{"compound": "unsupported 5-cation-layer HfO2 (111) slab cleaved from the monoclinic P21/c phase", "system": "with 1 HF taken up on each face per 49 Å² cell", "method": "r²SCAN+rVV10", "remark": "the same calculation in HSE06 missed its lab check; sensitive to the arrangement of H; the k-mesh can miss a band edge", "E_vac − E_VBM(bulk) averaged over both surfaces [eV]": 7.73}
{"compound": "gaseous GaMe2(AsH3)", "system": "name: (arsine)dimethylgallium", "method": "ωB97M-V//ωB97X-D3(BJ)", "energy of the relaxed cation relative to the cation at the neutral geometry [eV]": -0.99, "energy change of the anion on relaxation from the neutral geometry [eV]": -0.49}
{"compound": "amorphous InGaZnO4 (cooled at 270 K/ps)", "system": "Zn atom (neighbours O at 1.91, 1.96, 1.99 and 2.03 Å; nearest metal Zn at 3.05 Å), defect-free, quenched sample 6", "method": "r²SCAN ΔSCF", "remark": "not checked against measurements; a learned potential made the glass", "ΔBE(Zn 2p) relative to the Zn mean in the defect-free film [eV]": -0.53}
{"compound": "AuMg3", "space_group": "P-3c1", "system": "r2SCAN structure", "method": "r²SCAN with spin–orbit coupling", "specific Sharvin conductance, (0001) plane [×10¹⁵ S/m²]": 0.369, "specific Sharvin conductance, (10-10) plane [×10¹⁵ S/m²]": 0.428, "specific Sharvin conductance, (11-20) plane [×10¹⁵ S/m²]": 0.436, "specific Sharvin conductance, (10-11) plane [×10¹⁵ S/m²]": 0.417}
{"compound": "O vacancy near the interface of amorphous Al2O3 on the (001) surface of bixbyite In2O3", "system": "0.0 Å into the bixbyite In2O3 from interface 1, total charge +2, reaction: H in the O vacancy + H on a nearby anion → the vacancy + H2", "method": "r²SCAN + transition-state theory with a kT/h prefactor", "remark": "one path at one site in one model; not checked against measurements", "log10(k_forward [s⁻¹]), ZPE included, at 125 °C": -2.6, "log10(k_forward [s⁻¹]), ZPE included, at 400 °C": 4.0}
{"compound": "H-terminated Si(100)-(2×1) (one H per dimer atom)", "system": "surface Si atom (bonded to 3 Si, and to O of the adsorbate; level with the adsorbate-free surface's top heavy atom) beside reacted MeCHO (turned into C2H5O (with H from the slab, on Si)), coverage 0.85 per nm²", "method": "HSE06 ΔSCF on r²SCAN+rVV10 geometries", "remark": "other products may be lower", "BE(Si 2p3/2) relative to E_vac of the surface prior to adsorption (single-line experimental calibration) [eV]": 104.72, "Si 2p3/2 CLS relative to the substrate component [eV]": 0.81}
{"compound": "Si atom adsorbed on the Si termination of FeB-type HfSi(100)", "system": "ideal cut, lowest-energy termination", "method": "RPBE", "remark": "not checked against measurements; uses lower magnetic states in which it wasn't relaxed; this ideal face wouldn't be stable in equilibrium", "effective formation energy at 300 °C relative to the stoichiometric bulk crystal [eV]": -0.10}
{"compound": "(001) TiO2/GeO2 SL (anatase)", "system": "3 and 1 cation planes in turn, stress-free, space group P-4m2, the ideal anatase cell's axes a ≤ b", "method": "LDA", "remark": "the same calculation in PBEsol on the r2SCAN+rVV10 structure missed its lab check", "optical relative permittivity parallel to a": 6.08, "high-frequency dielectric constant along b": 6.08, "optical dielectric constant along the c axis": 5.77}
{"compound": "Si on Mo's site in free-standing monolayer 2H-MoS2", "method": "r²SCAN+rVV10", "remark": "such values missed their lab check", "(2-/-) thermodynamic transition level above the valence band edge [eV]": 1.84, "(2-/-) thermodynamic transition level below the conduction band edge [eV]": -0.07, "absolute (-1/-2) transition level (vacuum level = 0) [eV]": -4.32}
{"compound": "gaseous SnF3(OH)", "system": "name: trifluoro(hydroxo)tin", "method": "ωB97M-V//ωB97X-D3(BJ)", "proportion of Sn 5s character in the extra electron's orbital in the optimised anion structure [%]": 40, "proportion of F 2p character in the extra electron's orbital in the optimised anion structure [%]": 26, "proportion of Sn 5p character in the extra electron's orbital in the optimised anion structure [%]": 20, "proportion of O 2p character in the extra electron's orbital in the optimised anion structure [%]": 6, "proportion of the added electron's orbital lying outside the occupied shells of the free atoms at the optimized anion geometry [%]": 5, "√⟨r²⟩ of the excess-electron orbital at the anion's equilibrium structure [angstrom]": 1.8}
{"compound": "the gas-phase dissociative ionization e⁻ + MoI → Mo + I⁺ + 2 e⁻", "method": "B2GP-PLYP-D3(BJ)//ωB97X-D3(BJ)", "remark": "not checked against measurements; includes a large, rough spin-orbit shift", "0 K thermochemical threshold energy [eV]": 13.00}
{"compound": "W-site Al in amorphous W50Si20N30", "system": "mean over sites", "method": "RPBE on r²SCAN geometries", "remark": "not checked against measurements; a learned potential made the glass", "formation energy of the substitutional atom, bulk Al and W references [eV]": -0.30}
{"compound": "polar orthorhombic HfO2 (space group 29) with cation-site Be at 6.25% and compensating O vacancies on 3.12% of the O sublattice", "system": "stress-free, one quasi-random Hf30Be2O62 cell, uniform polarization reversal with oxygen crossing the cation planes, through Pbcm", "method": "LDA", "remark": "not checked against measurements", "transition-state energy for polarization switching, relative to the initial polar state [meV per formula unit]": 154.1, "E_reversed − E_initial (dopants fixed in place) [meV per formula unit]": 31.0, "switched charge density along c divided by two (P_s) [μC cm⁻²]": 69.3}
{"compound": "SiH2Cl2 adsorbed on OH-terminated 4H-SiC(0001), with one OH on each top Si atom", "system": "coverage 1.02 per nm², intact", "method": "rev-vdW-DF2//r²SCAN+rVV10", "remark": "not checked against measurements; an idealized termination", "adsorption energy E_ads (negative = exothermic) [eV]": -0.28}
{"compound": "ruthenium cluster (n = 6) on a bare WC(0001) substrate with an tungsten-terminated surface", "system": "unreacted with the surface", "method": "r²SCAN+rVV10", "remark": "this method missed its lab check", "energy of the heaped or upright form less the flat-lying form [eV]": 2.99}
{"compound": "gas-phase reaction BiMe2(NEtMe) → BiMe2 + NEtMe", "method": "a collision-limit estimate on ωB97M(2)//PBE0-D3(BJ)", "remark": "not checked against measurements", "maximum possible log10 k∞ at 200 °C, k∞ in s⁻¹": -0.6, "maximum possible log10 k∞ at 300 °C, k∞ in s⁻¹": 2.9, "maximum possible log10 k∞ at 400 °C, k∞ in s⁻¹": 5.3}
{"compound": "isolated Mo adatom on Rh(111) at an A step (square microfacet)", "method": "transition-state theory on PBEsol", "remark": "the same calculation in r2SCAN+rVV10 missed its lab check on barriers; the adatom is metastable, as it's lower once it enters or rearranges the surface", "step-down hop rate per path at 25 °C [s⁻¹]": 3.2e-09, "step-down hop rate per path at 100 °C [s⁻¹]": 5.4e-05, "step-down hop rate per path at 250 °C [s⁻¹]": 3.6, "step-down hop rate per path at 400 °C [s⁻¹]": 1700}
{"compound": "amorphous In-Zn-O with In:Zn = 1:3", "system": "H atom (of a hydroxyl; nearest O at 0.976 and 2.73 Å; its O has Zn at 1.96 Å (which has 4 O), In at 2.08 Å (5 O)) at interstitial H (charge -1; as a hydroxyl; nearest metals Zn at 2.4 Å, Zn at 2.4 Å, In at 2.5 Å, In at 2.6 Å and Zn at 3.4 Å)", "method": "HSE06 on r²SCAN geometries", "remark": "such values missed their lab check, which had only other elements; a learned potential made the glass; it may ionize in a larger cell; metals trap two of the electrons, and in HSE06 such forms are almost never as stable as charge +1", "C_Q(²H) [MHz]": 0.269, "quadrupole asymmetry parameter η": 0.08}
{"compound": "amorphous In-Ga-O with In:Ga = 1:1", "system": "In atom (bonded to 5 O; 3.58 Å from the defect) at an O vacancy (charge 0; the missing O was bonded to 3 Ga; nearest metals Ga at 1.5 Å, Ga at 1.7 Å, Ga at 2.5 Å, In at 3.0 Å and Ga at 3.3 Å)", "method": "r²SCAN", "remark": "such values missed their lab check, which had only other elements; a learned potential made the glass", "¹¹⁵In quadrupolar coupling constant C_Q [MHz]": 71, "quadrupole asymmetry parameter η": 0.79}
{"compound": "single Al atom on S-deficient freestanding monolayer 1T-PtS2, one S atom removed from the top surface", "system": "at the transition state for passing through", "method": "r²SCAN+rVV10", "height relative to the layer mid-plane (negative below) [angstrom]": -1.00, "q_Bader(Al) [e]": 2.31, "distance of closest approach between Al and S atoms [angstrom]": 2.20, "distance of closest approach between Al and Pt atoms [angstrom]": 2.40, "sheet deformation energy [eV]": 2.11}
{"compound": "the reaction MoH* → Mo* + H* on Si-terminated tetragonal MoSi2(112)", "method": "rev-vdW-DF2", "remark": "this method puts whole depositions too far uphill", "energy of reaction with all species adsorbed separately [eV]": -0.10}
{"compound": "h-BN", "system": "interstitial zinc (Zn_{i}), with the pure elements as reservoirs", "method": "rev-vdW-DF2 with HSE06 band edges", "remark": "a lower state may be missing; not checked against measurements", "ΔH_f (E_F = E_VBM + E_g/2) [eV]": 4.14, "most stable charge state with the Fermi level at midgap [e]": 0.00}
{"compound": "Si32C16O48H32 supercell representing OSG (SiCOH) with one CH2 bridge per three oxygen bridges", "system": "reaction Si-O + H2 → Si-H + H-O of one molecule with one Si-O bond, at one 1.63 Å bond picked for a low transition state, with the attacked Si bonded to 3 O and 1 C, and the leaving O to 2 Si at an angle of 138° to the bond", "method": "r²SCAN+rVV10", "remark": "not checked against measurements; the glass is a bond-switching model", "energy of the unreacted molecule adjacent to the bond vs. the isolated molecule and guest-free glass [eV]": -0.11}
{"compound": "gaseous MoO2(tBu-amd)2", "system": "tBu-amd: N,N'-di-tert-butylacetamidinato", "method": "PBE0-D3(BJ)", "molecular dipole moment [D]": 4.08, "highest occupied molecular orbital eigenvalue, ε_HOMO [eV]": -5.90, "calculated HOMO–LUMO gap [eV]": 4.42, "ZPVE [kJ/mol]": 1599.4, "standard absolute molar entropy, 298 K [J/(mol K)]": 835, "ω of the strongest IR band (harmonic) [cm⁻¹]": 1617}